Calculated properties

PBE+D3 predicts that BiAsN$_2$F$_2$ [C2/c] (+3% shear strain between [001] and [010]) (remark: doubtful: the k-points may have missed a band edge, or a crossing of bands) has an electron effective mass of 0.79 m_e.
DFT (PBE) gives Hf$_2$PbSnO$_6$ [Amm2] an electron effective mass of 0.34 m_e.
DFT-LDA predicts that SnHf$_3$O$_8$ [Pm$\bar{3}$m] has an electron effective mass of 0.27 m_e.
rev-vdW-DF2 predicts that Lu$_2$Ge$_2$O$_5$ [P$\bar{3}$m1] has an electron effective mass of 0.37 m_e.
DFT (r2SCAN) predicts that AgRbO [I4/mmm] (-1.5% biaxial strain in the (001) plane, other dimensions held) has an electron effective mass of 0.56 m_e.
DFT (PBE) gives TiZrPbSrO$_6$ [Pmm2] (remark: doubtful) an electron effective mass of 0.83 m_e.
DFT (r2SCAN) predicts that Cr4S3Se3 [R3] (+1.6% uniaxial strain along [0001]) (remark: doubtful) has an electron effective mass of 0.35 m_e.
Experimentally, unstrained C (diamond, Fd-3m) has an electron mass of 0.386 m_e (single crystal, conductivity, time-resolved cyclotron resonance). rSCAN predicts that BC8 carbon (+2.4% biaxial strain in the (110) plane) has an electron effective mass of 0.40 m_e.
GLLB-SC gives Ga$_2$Ca$_3$N$_4$ [C2/c] (on the lattice of Ca3Al2N4) an electron effective mass of 0.30 m_e.
When unstrained AlSb (F-43m) is measured, the electron mass is 0.3 m_e (approximate). PBE+D3(BJ) gives B3 aluminium antimonide (+0.5% uniaxial strain along [111]) (remark: doubtful: the k-points may have missed a band edge, or a crossing of bands) an electron effective mass of 0.34 m_e.
GLLB-SC predicts that ZnMg$_2$O$_3$ [P$\bar{3}$m1] has an electron effective mass of 0.39 m_e.
DFT (r2SCAN) gives C-type yttrium(III) oxide an electron effective mass of 0.56 m_e.
r2SCAN+D4 predicts that AlGa$_3$O$_6$ [R3] has an electron effective mass of 0.30 m_e.
DFT (PBEsol) predicts that Al$_3$Ga$_2$InN$_6$ [Cm] (+1% uniaxial strain along [001]) has an electron effective mass of 0.22 m_e.
DFT (PBEsol) predicts that Li$_3$SbNi$_2$O$_6$ [C2/c] (remark: doubtful: the gap is so narrow that the bands may be inverted) has an electron effective mass of 0.57 m_e.
DFT (PBEsol) gives BaCaSn2O6 [Pm] an electron effective mass of 0.19 m_e.